Computed values

formula, space group, case, functional, remark, result
perovskite-type BaSnO3, -, "(111) film at 0% biaxial strain, space group Pm-3m, pseudocubic axes a ≤ b ≤ c", r2SCAN+rVV10, not checked against measurements, lattice constant a 4.121 Å; lattice constant b 4.121 Å; lattice constant c 4.121 Å; volume per formula unit 69.98 Å³; mean bond angle at the anions that join octahedra 180.0 degrees
β-trisilicon tetranitride, -, "B at the Si position paired with a H interstitial defect (B_{Si}–H_{i}), spin state with total moment 0 μB for defect charge 0 and 1 μB for defect charge -1, metastable form of the defect at charge -1", DFT-HSE06, it has rearranged away from the named sites; one charge is never the lowest (negative U), transition level above valence band (0/-1) 5.20 eV; transition level below conduction band (0/-1) 0.56 eV
a-HfO2/ML-WSe2, -, W atom (bonded to 5 Se at 2.47 to 2.55 Å; 2.6 Å from the defect's centre; 3.0 Å into the monolayer WSe2 from the interface) at a Se vacancy (charge -2; 1.6 Å into the monolayer WSe2 from the interface) in a stack, HSE06 on HSE06+D3(BJ) geometries, one small model of the interface, intrinsic-atomic-orbital (IAO) charge of W (ground state) 0.17 e
gas-phase dissociation AlMe(NHtBu)⁺ → AlMe + NHtBu⁺ (rearranged), -, -, ωB97M-V//ωB97X-D3(BJ), not checked against measurements, dissociation energy at 0 K 1.78 eV
polar orthorhombic (Pca21) HfO2 with Al on 12.5% of the cation sites and Nb on 12.5% of the cation sites, -, "stress-free, one quasi-random Hf24Al4Nb4O64 cell, uniform polarization reversal with oxygen crossing the cation planes, through Pbcm", DFT-PBEsol, not checked against measurements, "switching barrier 151.7 meV per formula unit; energy of the reversed state relative to the start, with the dopants left in place 5.1 meV per formula unit; spontaneous polarization (half the charge switched along c) 81.3 μC/cm²"
"Gd–Ge co-doped polar o-phase ZrO2 (Pca2_1) with Gd on 12.5% and Ge on 6.25% of cation sites, compensated by vacancies on 3.12% of O sites", -, "σ = 0, single SQS configuration, Zr26Gd4Ge2O62", r2SCAN+rVV10, not checked against measurements; the polar phase is strongly distorted; 4f levels left out, computed band gap (counting any defect levels) 4.24 eV
"hydroxylated monoclinic HfO2(-111), with 2.3 terminal OH and 2.3 bridging OH per nm²", -, "O atom (in C5H13O2Si; bonded to C and Si, and to Hf of the surface; one of 2 alike) of the adsorbed product of the step O-H* + Si(nPr)(OMe)3 → O-Si(nPr)(OMe)2* + MeOH, coverage 0.76 per nm²", r2SCAN on r2SCAN+rVV10 geometries, the product may have lower forms, "Bader charge of O (ground state) -1.37 e; Bader charge of O (with the core hole, counting its charge) -0.81 e; adsorbate's gain of Bader electrons with the core hole (which overstates the charge transfer) 0.19; range of the initial-state O 1s shifts over the like atoms (highest less lowest) 0.21 eV"
dissociative electron capture by AsO yielding As⁻ + O in the gas phase, -, -, r2SCAN-D4//ωB97X-D3(BJ), not checked against measurements, thermochemical threshold energy at 0 K 4.11 eV
reaction Ti(CH3)2Cp2(g) + 2 SiH3N(CH3)2(g) → TiSi2(s) + 2 CH3NCH2(g) + 6 C2H4(g), -, -, optB88-vdW//rev-vdW-DF2, "this method missed its lab check, putting depositions too far uphill", electronic reaction energy 3.87 eV; reaction free energy with each gas at 1 bar (200 °C) 0.11 eV; reaction free energy with each gas at 1 bar (300 °C) -0.67 eV; reaction free energy with each gas at 1 bar (400 °C) -1.43 eV
clean GaSb(110), -, "reaction As (adatom) + Sb (top layer) → As (top layer) + Sb (adatom) (an adatom's exchange into the top layer), 1.58 nm² cell", rev-vdW-DF2//r2SCAN+rVV10, not checked against measurements, reaction energy -0.26 eV
aqueous [Ta(SO4)(OH)3(H2O)2], -, "distorted octahedral, singlet, ligand bound by 1 sulfuryl O; ligand, in any protonation state: sulfate", ωB97M-V/SMD//B3LYP-D4 with no outer waters, -, HOMO energy -10.477 eV; LUMO energy (may be a diffuse state) 0.611 eV; continuum solvation energy -225.3 kJ/mol; dipole moment 18.19 D
cleavage of the Si–N bond by aqueous HF2⁻ in the Si(OH)3-NHBH2 cluster model of SiBN, -, "3 additional explicit water molecules, 1 M etchant, associative mechanism", ωB97M-V/C-PCM//B3LYP-D4, this method missed its lab check, "Gibbs energy of the reactant complex relative to the separated reactants (25 °C) 5.1 kJ/mol; Gibbs energy of the first transition state relative to the separated reactants (Si-F forms, 25 °C) 55.5 kJ/mol; Gibbs energy of the first intermediate relative to the separated reactants (adduct, 25 °C) 29.1 kJ/mol; Gibbs energy of the second intermediate relative to the separated reactants (adduct, 25 °C) 74.6 kJ/mol; Gibbs energy of the third transition state relative to the separated reactants (Si-N breaks, 25 °C) 74.3 kJ/mol; Gibbs energy of the product complex relative to the separated reactants (25 °C) -48.8 kJ/mol"
the gas-phase reaction SbH2(NMe2) → SbH3 + MeN=CH2, -, -, PBE0-D3(BJ), not checked against measurements, activation enthalpy at 298 K (one step) 278.1 kJ/mol; activation entropy at 298 K and 1 bar (one step) -3 J/(mol K)
macedonite (lead(II) titanate), -, Cu interstitial defect (Cu_{i}), DD-RSH-CAM, a lower state may be missing; this method missed its lab check on levels, zero phonon line (hole capture at charge +1) 2.79 eV; relaxation energy (hole capture at charge +1) 1.61 eV; mean phonon energy (hole capture at charge +1) 47 meV; classical barrier to nonradiative capture (hole capture at charge +1) 0.22 eV; emission peak if radiative (hole capture at charge +1) 1.18 eV; emission width at 300 K (hole capture at charge +1) 0.76 eV
the 180° domain wall on (010) in polar orthorhombic (Pca21) Hf0.821Y0.089Nb0.089O2, -, "with the tetragonal pattern reversed and the polar layers in register, which is locally Pbca, one random arrangement of 168 sites", HSE06 on r2SCAN+rVV10 geometries, not checked against measurements, "wall energy -14 mJ/m²; mean barrier for the wall to move one step, held flat (with oxygen crossing the cation plane) 297 mJ/m²"
pristine W(110), -, "O atom (bonded to Ru) of intact adsorbed RuO4, θ = 0.88 nm⁻²", r2SCAN ΔSCF on r2SCAN+rVV10 geometries, "not checked against measurements; partly dissociated, with a bond stretched by over 18%; at best metastable, as a reacted form is lower; a charge-transfer final state, so the main line may lie higher", "core-level O 1s binding-energy shift (relative to O bonded to Ru in gaseous RuO4, after adding the adsorbate-free surface's work function) -4.40 eV; final-state (screening) part of the O 1s shift (relative to O bonded to Ru in gaseous RuO4, after adding the adsorbate-free surface's work function) -3.62 eV"
the reaction Ru(cymene)(chd)(g) + 16 (CH3)2NNH2(g) → Ru(s) + 16 CH3NCH2(g) + 16 HCN(g) + 27 H2(g), -, "chd: 1,3-cyclohexadiene, cymene: p-cymene", RPBE//rev-vdW-DF2, "this method missed its lab check, putting depositions too far uphill", electronic reaction energy 23.37 eV; reaction free energy with each gas at 1 bar (200 °C) -13.85 eV; reaction free energy with each gas at 1 bar (300 °C) -19.96 eV; reaction free energy with each gas at 1 bar (400 °C) -26.16 eV
Ni3Sn-type lanthanum trialuminide, -, at the r2SCAN equilibrium geometry, LAK + Boltzmann transport with a constant mean free path, not checked against measurements, "transverse orbital magnetoresistance Δρ/ρ (averaged over three axes, with field times mean free path at 100 T nm) 3.4 %; transverse orbital magnetoresistance Δρ/ρ (averaged over three axes, with field times mean free path at 1000 T nm) 72 %; longitudinal orbital magnetoresistance Δρ/ρ (averaged over three axes, with field times mean free path at 100 T nm) 1.5 %; longitudinal orbital magnetoresistance Δρ/ρ (averaged over three axes, with field times mean free path at 1000 T nm) 28 %"
Ti2PbC, P63/mmc, -, DFT-PBEsol, not checked against measurements, electron-phonon coupling constant λ 0.310; transport electron-phonon coupling constant λ_tr (along a) 0.343; transport electron-phonon coupling constant λ_tr (along c) 0.356; logarithmic average phonon energy ω_log 26.4 meV
L12 PdCu3, Pm-3m, "(110) top surface, current along [001], single crystal with fully diffuse surfaces", r2SCAN + a Boltzmann size-effect model, not checked against measurements; its bulk resistivity comes from a calculation that missed its lab check, thin-film resistivity at 295 K (5 nm thick) 11.2 μΩ cm; thin-film resistivity at 295 K (10 nm thick) 7.13 μΩ cm; thin-film resistivity at 295 K (20 nm thick) 4.92 μΩ cm
non-crystalline In–Ga–Zn oxide with [In]:[Ga]:[Zn] = 3:1:2, -, "O atom (bonded to 3 In and 1 Zn at 2.06 to 2.24 Å), non-defective cell, melt-quench realization 1", LAK on r2SCAN geometries, "such values missed their lab check; a learned potential made the glass; the sign means little, as η is near 1", quadrupole coupling C_Q of ¹⁷O 1.19 MHz
gaseous BiH2(NHtBu), -, -, PBE0-D3(BJ), -, dipole moment 1.05 D; HOMO energy -6.43 eV; computed HOMO-LUMO gap 5.75 eV; zero-point energy 395.1 kJ/mol; standard entropy at 298 K 401 J/(mol K); harmonic wavenumber of the strongest infrared band 1769 cm-1
intermediate in the gas-phase ligand-exchange reaction ZrF4 + AlI3 → ZrF3I + AlFI2, -, off-path singlet with both the original and the newly formed bonds, ωB97M-V//ωB97X-D3(BJ), not checked against measurements, enthalpy at 298 K relative to the separated reactants -114.6 kJ/mol
amorphous Ga-Zn mixed oxide with a molar Ga-to-Zn ratio of 5:1, -, "O atom (bonded to 3 Ga; 3.52 Å from the defect) at an O vacancy holding two H (charge 0; as two H on metals; the missing O was bonded to 2 Ga and 2 Zn; nearest metals Zn at 1.8 Å, Ga at 2.0 Å, Ga at 2.1 Å, Zn at 2.3 Å and Ga at 3.3 Å)", DFT-r2SCAN, not checked against measurements; a learned potential made the glass; with the core hole its sign may differ, initial-state O 1s binding-energy shift (relative to its element's mean in the defect-free film) -0.17 eV; initial-state O 1s binding-energy shift (relative to the same atom without the defect) -0.09 eV
the gas-phase reaction Ir(cod)Cp → Ir(cyclo[CH2CH2CHCHCH2CHCHCH])Cp + H, -, "cod: 1,5-cyclooctadiene", a collision-limit estimate on ωB97M(2)//PBE0-D3(BJ) with Lindemann falloff, not checked against measurements, "log10 of an upper bound on the rate constant in s⁻¹ (300 °C, in 100 Pa of N2) -17.7"
gas-phase reaction MoCp(CO)2(NO) → Mo(CO)2(NO) + Cp, -, -, RPBE//PBE0-D3(BJ), not checked against measurements, reaction enthalpy at 298 K 408.9 kJ/mol
the reaction dmbd* → CH3C(CH2)C(CH2)CH2* + H* on Al-terminated RuAl(100), -, "dmbd: 2,3-dimethylbutadiene", r2SCAN+rVV10//rev-vdW-DF2, the same calculation in rev-vdW-DF2 missed its lab check, activation barrier from the adsorbed reactant 1.42 eV; energy of the transition state relative to the gas-phase reactant -0.51 eV
peroxo defect of charge +2 arising from hole self-trapping in noncrystalline In-Ga oxide (In:Ga molar ratio 1:5), -, "within a few Å of a VBM O site (initial bond lengths: O–Ga 1.82 and 2.07 Å, O–In 2.08 Å), E_F = E_CBM, vs. pristine film", DFT-HSE06, "a learned potential made the glass; not checked against measurements, and a related check on crystals missed; one site in one model", formation energy (charge +2) 4.67 eV
reactant complex of the gas-phase ligand exchange Pt(CH3)3Cp + BH3 → PtH(CH3)2Cp + BH2CH3, -, total electron spin 0, PBE0-D3(BJ)//ωB97X-D3(BJ), not checked against measurements, enthalpy at 298 K relative to the separated reactants -63.1 kJ/mol
Ir(hfac)(CO)2 adsorbed on Ir(111), -, hfac: hexafluoroacetylacetonate, rev-vdW-DF2, -, shortest bond from adsorbate Ir to surface Ir 2.49 Å; shortest bond from adsorbate C to surface Ir 1.96 Å; longest Ir-C bond length within the adsorbate 2.08 Å; longest C-O bond length within the adsorbate 1.38 Å; longest Ir-O bond length within the adsorbate 2.06 Å; longest C-C bond length within the adsorbate 1.55 Å
oxidative-addition intermediate for RhCl(CO)2(g) + H2(g) → RhH2Cl(CO)2(g), -, "singlet state, after bond formation but before bond cleavage", ωB97M-V//ωB97X-D3(BJ), not checked against measurements, enthalpy at 298 K relative to the separated reactants -45.0 kJ/mol
"dried amorphous SiO2, with strained, exposed Si and 1.4 free OH per nm²", -, "O atom (in C5H9O2; bonded to C; accepting an H bond from O) of reacted tBuCOOH (split into C5H9O2 (on Si) and H (on O)), coverage 0.69 per nm²", r2SCAN on r2SCAN+rVV10 geometries, "one small patch, and a learned potential made the glass; the surface is metastable, as it has a lower form; other products may be lower", "Bader charge of O (ground state) -1.21 e; Bader charge of O (with the core hole, counting its charge) -0.69 e; adsorbate's gain of Bader electrons with the core hole (which overstates the charge transfer) 0.09"